With r2SCAN+D3(BJ), we obtain for CuPt-ordered Ga2PAs (R3m) (+3% uniaxial strain along [0001], other dimensions held) an energy relative to the unstrained cell of 9.849 meV/atom and a uniaxial stress, positive in tension of 4.864 GPa.

Calculations on hexagonal ordered Sn0.5Ge0.5 (#186) (-1.6% uniaxial strain parallel to [11-20]) with DFT-r2SCAN yield an energy relative to the unstrained cell of 2.148 meV/atom and a uniaxial stress, positive in tension of -1.508 GPa.

With PET-OMAD-S (machine-learned potential), we obtain for monoclinic GeSiW (#12) ((010)-plane biaxial strain: +2.4%, cell clamped out of plane) an energy relative to the unstrained cell of 23.72 meV/atom and a mean in-plane stress, positive in tension of 10.56 GPa.

With DFT (LDA), we obtain for InN (F-43m) (+2% uniaxial strain along [111], other dimensions held) an energy relative to the unstrained cell of 4.818 meV/atom and a uniaxial stress, positive in tension of 4.989 GPa.

Calculations on tetragonal CoMoSi2Zr (#119) (-0.5% biaxial strain parallel to (001)) with MACE-MPA-0 (machine-learned potential) yield an energy relative to the unstrained cell of 0.464 meV/atom and a mean in-plane stress, positive in tension of -0.978 GPa.

Calculations on hexagonal DyY (#187) (uniaxial ε_[0001] = +2.4%, ε⊥ = 0) with PET-OMat-S (machine-learned potential) yield an energy relative to the unstrained cell of 3.555 meV/atom and a uniaxial stress, positive in tension of 1.468 GPa.

With GFN1-xTB (tight binding), we obtain for willemite-II N4Si3 (+2.4% uniaxial strain parallel to [111]) an energy relative to the unstrained cell of 5.941 meV/atom and a uniaxial stress, positive in tension of 7.603 GPa.

With DFT-PBEsol, we obtain for Pb2ZrTiO6 (Pmm2) (+0.8% biaxial strain in the (001) plane) an energy relative to the unstrained cell of 0.944 meV/atom and a mean in-plane stress, positive in tension of 1.548 GPa.

Calculations on hexagonal AgIn (#187) (+1% biaxial strain parallel to (11-20)) with DFT-PBE (remark: doubtful) yield an energy relative to the unstrained cell of -0.255 meV/atom.

With rev-vdW-DF2, we obtain for tetragonal O2Zr (#137) ((001)-plane biaxial strain: -1.5%, cell clamped out of plane) an energy relative to the unstrained cell of 10.00 meV/atom and a mean in-plane stress, positive in tension of -9.309 GPa.

With revPBE, we obtain for an atomically thin sheet of MoSe2 (biaxial strain ε∥ = +0.5%) an energy relative to the unstrained cell of 0.606 meV/atom and a mean in-plane stress, positive in tension of 0.580 N/m.

With SevenNet-0 (machine-learned potential), we obtain for Hg2SSe (P3m1) (+3% biaxial strain in the (0001) plane, other dimensions held) an energy relative to the unstrained cell of 14.84 meV/atom and a mean in-plane stress, positive in tension of 2.547 GPa.